compound; symmetry; case; method; remark; result
D019 SnMn3; -; dilute solid solution of arsenic; DFT (r2SCAN); it replaces Sn; "solution energy at the solubility limit 0.88 eV; solute relaxation volume -6.2 Å³ per solute atom"
Ga3Ti2Zr3; P63/mcm; dilute solid solution of manganese; DFT (r2SCAN); it replaces Ga; "solution energy at the solubility limit 0.35 eV; solute relaxation volume -0.6 Å³ per solute atom; magnetic moment of the solute atom -3.3 μB"
In4La3Ge; I4/mcm; dilute B_Ge; DFT (r2SCAN); -; "solution energy at the solubility limit 2.60 eV; solute relaxation volume -10.1 Å³ per solute atom"
PtZrSi; Pnma; dilute solid solution of nickel; DFT (r2SCAN); it replaces Pt; "solution energy at the solubility limit 0.03 eV; solute relaxation volume -4.1 Å³ per solute atom"
NiLaBN; P4/nmm; dilute O_N; DFT (r2SCAN); -; "solution energy at the solubility limit 0.88 eV; solute relaxation volume -0.8 Å³ per solute atom"
D019 Co3W; -; dilute solid solution of silicon; DFT (r2SCAN); it replaces Co; "solution energy at the solubility limit 0.44 eV; solute relaxation volume 0.5 Å³ per solute atom"
In8PtCe2; P4/mmm; dilute solid solution of gold; DFT (r2SCAN); it replaces Pt; "solution energy at the solubility limit 0.11 eV; solute relaxation volume 6.6 Å³ per solute atom"
rutile ruthenium dioxide; -; dilute C_O; DFT (r2SCAN); -; "solution energy at the solubility limit 2.94 eV; solute relaxation volume 0.5 Å³ per solute atom"
Mn5SiB2; I4/mcm; dilute Al solute; DFT (r2SCAN); it replaces Si; "solution energy at the solubility limit 0.85 eV; solute relaxation volume 3.9 Å³ per solute atom; magnetic moment of the solute atom -0.1 μB"
C14 Laves phase TiFe2; P63/mmc; dilute Se solute; DFT (r2SCAN); it replaces Fe; "solution energy at the solubility limit 1.55 eV; solute relaxation volume 2.9 Å³ per solute atom"
antiperovskite Mn3SnN; Pm-3m; dilute Cu solute; DFT (r2SCAN); it replaces Sn; "solution energy at the solubility limit 0.70 eV; solute relaxation volume -9.1 Å³ per solute atom"
L10 PtCo; -; dilute solid solution of barium; DFT (r2SCAN); it replaces Co; "solution energy at the solubility limit 5.47 eV; solute relaxation volume 23.3 Å³ per solute atom"
Ni3Ca4C5; C2/m; dilute solid solution of aluminum; DFT (r2SCAN); it replaces Ni; "solution energy at the solubility limit 1.13 eV; solute relaxation volume 7.0 Å³ per solute atom"
ordered TiGe0.125Si0.875; P-1; dilute solid solution of arsenic; DFT (r2SCAN); it replaces Ge; "solution energy at the solubility limit 0.66 eV; solute relaxation volume -0.4 Å³ per solute atom"
Ni3CoSi8; Pm-3m; dilute solid solution of tantalum; DFT (r2SCAN); it replaces Si; "solution energy at the solubility limit 1.99 eV; solute relaxation volume 9.5 Å³ per solute atom; strongest solute–vacancy binding energy among neighboring sites -0.03 eV"
titanium monoboride; Pnma; dilute O_B; DFT (r2SCAN); -; "solution energy at the solubility limit 2.49 eV; solute relaxation volume 0.6 Å³ per solute atom"
ordered TiGe0.5Si1.5; C2221; dilute solid solution of gallium; DFT (r2SCAN); it replaces Ge; "solution energy at the solubility limit 0.11 eV; solute relaxation volume 0.9 Å³ per solute atom"
Fe3C-type Pt3Si; -; dilute solid solution of silver; DFT (r2SCAN); it replaces Si; "solution energy at the solubility limit 0.58 eV; solute relaxation volume 4.6 Å³ per solute atom"
GaCaN; P4/nmm; dilute O_N; DFT (r2SCAN); -; "solution energy at the solubility limit 0.45 eV; solute relaxation volume -3.1 Å³ per solute atom"
indium bismuthide; P4/nmm; dilute solid solution of aluminum; r2SCAN+rVV10; it replaces In; "solution energy at the solubility limit 0.36 eV; solute relaxation volume -2.9 Å³ per solute atom"
hexagonal nickel nitride; -; dilute Y_Ni; DFT (r2SCAN); -; "solution energy at the solubility limit 3.31 eV; solute relaxation volume 13.2 Å³ per solute atom"
AlTi3C; Pm-3m; dilute solid solution of tellurium; DFT (r2SCAN); it replaces Al; "solution energy at the solubility limit 1.77 eV; solute relaxation volume 3.2 Å³ per solute atom; strongest solute–vacancy binding energy among neighboring sites 0.91 eV"
osbornite (titanium nitride); -; dilute solid solution of tungsten; DFT (r2SCAN); it replaces Ti; "solution energy at the solubility limit 0.89 eV; solute relaxation volume 1.1 Å³ per solute atom"
L12 scandium trialuminide; -; dilute solid solution of rhodium; DFT (r2SCAN); it replaces Al; "solution energy at the solubility limit 0.71 eV; solute relaxation volume -2.9 Å³ per solute atom"
hexagonal Pd2Ge; P-62m; dilute solid solution of rhodium; DFT (r2SCAN); it replaces Pd; "solution energy at the solubility limit 0.00 eV; solute relaxation volume -1.2 Å³ per solute atom"
Au2Ag; Immm; dilute solid solution of silicon; DFT (r2SCAN); it replaces Au; "solution energy at the solubility limit 0.95 eV; solute relaxation volume -2.4 Å³ per solute atom"
NiSi2; Fm-3m; dilute Nb solute; DFT (r2SCAN); it replaces Si; "solution energy at the solubility limit 1.87 eV; solute relaxation volume 7.7 Å³ per solute atom; strongest solute–vacancy binding energy among neighboring sites -0.37 eV"
molybdenum phosphide; P-6m2; dilute solid solution of copper; DFT (r2SCAN); it replaces P; "solution energy at the solubility limit 1.31 eV; solute relaxation volume 0.6 Å³ per solute atom"
Rh5CoMg2B2; P4/mbm; dilute solid solution of manganese; DFT (r2SCAN); it replaces Co; "solution energy at the solubility limit -0.16 eV; solute relaxation volume 2.5 Å³ per solute atom; magnetic moment of the solute atom 3.9 μB"
In4Pd2Y5; Pbam; dilute solid solution of tin; DFT (r2SCAN); it replaces In; "solution energy at the solubility limit 0.28 eV; solute relaxation volume 0.1 Å³ per solute atom"
CaCo2Ge2; I4/mmm; dilute As solute; DFT (r2SCAN); it replaces Ge; "solution energy at the solubility limit 0.35 eV; solute relaxation volume -0.7 Å³ per solute atom"
B2 AlSc; Pm-3m; dilute solid solution of gold; DFT (r2SCAN); it replaces Al; "solution energy at the solubility limit 0.43 eV; solute relaxation volume 4.1 Å³ per solute atom"